DFT results

1. amorphous InGaZnO₄ with a low mass density of 4.75 g cm⁻³, In atom (bonded to 5 O; 3.57 Å from the defect) at interstitial H (charge -1; as H on metal; nearest metals Ga at 1.7 Å, In at 2.0 Å, In at 2.4 Å, In at 3.2 Å and Ga at 3.4 Å): LAK on r2SCAN geometries (remark: such values missed their lab check, which had only other elements; a learned potential made the glass; usually not the lowest form at this charge) quadrupole coupling C_Q of ¹¹⁵In 136 MHz
2. amorphous In2O3, In atom (neighbours O at 2.02, 2.10, 2.14 and 2.22 Å; H at 1.82 Å; nearest metal In at 3.23 Å; 1.82 Å from the defect) at interstitial H (charge -1; as H on metal; nearest metals In at 1.8 Å, In at 1.9 Å, In at 3.2 Å, In at 3.3 Å and In at 3.4 Å): r2SCAN (remark: such values missed their lab check, which had only other elements; a learned potential made the glass; usually not the lowest form at this charge; includes a lasting rearrangement of the glass) quadrupole coupling C_Q of ¹¹⁵In 281 MHz, field-gradient asymmetry η 0.30